Q: What does r2SCAN+rVV10 give for a free-standing (110) film of 6 cation layers cut from rutile (P42/mnm) TiO2 (2×1 cell, bare, doped with 1 Al for Ti and 1 F for O per 38 Å² cell, dopants in the middle layers) (remark: not checked against measurements)?
A: The distance between the closest pair of Al and F atoms is 1.89 Å and the average change in bond vectors far from the dopants is 0.01 Å.